Simulation summary

[r2SCAN] CsUO2(NO3)3 in R-3c: number of 5p electrons per cesium atom in filled states = 6.0, Cs 5p-band center vs. VBM (occupied states) = -4.82 eV, number of 6d electrons per uranium atom in filled states = 1.7, U 6d-band center vs. VBM (occupied states) = -3.07 eV, number of 5f electrons per uranium atom in filled states = 2.6, U 5f-band center vs. VBM (occupied states) = -1.14 eV
[r2SCAN] Y2Au6Si3 in P-62m: number of 4d electrons per yttrium atom in filled states = 2.1, normalized first moment of the occupied Y 4d projected density of states about EF = -3.06 eV, number of 5d electrons per gold atom in filled states = 9.6, normalized first moment of the occupied Au 5d projected density of states about EF = -5.43 eV, number of 3p electrons per silicon atom in filled states = 3.2, normalized first moment of the occupied Si 3p projected density of states about EF = -4.13 eV
[r2SCAN] Al₂CaIr in Cmcm, no. 63: number of 5d electrons per iridium atom in filled states = 8.4, normalized first moment of the occupied Ir 5d projected density of states about EF = -2.87 eV, number of 3p electrons per aluminum atom in filled states = 2.3, normalized first moment of the occupied Al 3p projected density of states about EF = -3.02 eV
[r2SCAN] Ca₃Ga₃In in C2/m, no. 12: number of 5s electrons per indium atom in filled states = 1.1, normalized first moment of the occupied In 5s projected density of states about EF = -5.98 eV, number of 5p electrons per indium atom in filled states = 2.4, normalized first moment of the occupied In 5p projected density of states about EF = -2.87 eV, number of 4s electrons per gallium atom in filled states = 1.3, normalized first moment of the occupied Ga 4s projected density of states about EF = -6.09 eV
[r2SCAN] Na₂O₆RhTe in R3, no. 146: number of 4d electrons per rhodium atom in filled states = 6.9, Rh 4d-band center vs. VBM (occupied states) = -3.06 eV, number of 5s electrons per tellurium atom in filled states = 0.8, Te 5s-band center vs. VBM (occupied states) = -10.00 eV, number of 5p electrons per tellurium atom in filled states = 1.3, Te 5p-band center vs. VBM (occupied states) = -6.02 eV
[r2SCAN] Tl2GeTe3O12 in R-3m: number of 6s electrons per thallium atom in filled states = 1.9, Tl 6s-band center vs. VBM (occupied states) = -2.07 eV, number of 6p electrons per thallium atom in filled states = 0.4, Tl 6p-band center vs. VBM (occupied states) = -2.60 eV, number of 4s electrons per germanium atom in filled states = 0.6, Ge 4s-band center vs. VBM (occupied states) = -8.08 eV
[r2SCAN] CaK₂O₆Pu in Fm3̄m, no. 225: number of 3p electrons per potassium atom in filled states = 6.0, K 3p-band center vs. VBM (occupied states) = -11.59 eV, number of 6d electrons per plutonium atom in filled states = 1.7, Pu 6d-band center vs. VBM (occupied states) = -3.07 eV, number of 5f electrons per plutonium atom in filled states = 4.7, Pu 5f-band center vs. VBM (occupied states) = -2.23 eV
[r2SCAN+rVV10] C₂₄H₃₂FeN₈O₄ in P1̄, no. 2: number of 2p electrons per carbon atom in filled states = 2.7, C 2p-band center vs. VBM (occupied states) = -6.73 eV, number of 2p electrons per oxygen atom in filled states = 4.7, O 2p-band center vs. VBM (occupied states) = -5.12 eV